Computed values

* WPt5 in P-62m, +3% uniaxial strain along [1-100]: HSE06 minimum optical phonon frequency ω_min at the Γ point (imaginary modes negative) 63.67 cm⁻¹
* boron nitride in Fmm2, (010) biaxial strain, ε = +1%: rev-vdW-DF2 minimum optical phonon frequency ω_min at the Γ point (imaginary modes negative) 748.4 cm⁻¹
* 1T-manganese diselenide in P3̄m1: r²SCAN+rVV10 minimum optical phonon frequency ω_min at the Γ point (imaginary modes negative) 139.5 cm⁻¹
* NbRu₂Ga in Fm3̄m, with the lattice vectors of VRu₂Ga: HISS minimum optical phonon frequency ω_min at the Γ point (imaginary modes negative) 250.6 cm⁻¹
* rhodium monoboride in P6₃/mmc: HSE06 minimum optical phonon frequency ω_min at the Γ point (imaginary modes negative) 213.3 cm⁻¹
* CoB in Cmcm: HSE06 minimum optical phonon frequency ω_min at the Γ point (imaginary modes negative) 161.3 cm⁻¹
* L12 Pt3Ag in Pm-3m, +0.8% uniaxial strain along [001]: r²SCAN minimum optical phonon frequency ω_min at the Γ point (imaginary modes negative) 117.9 cm⁻¹
* SrPbTi2SnO8 in Cm, on the lattice of SrCaTi2SnO8: PBEsol minimum optical phonon frequency ω_min at the Γ point (imaginary modes negative) 64.47 cm⁻¹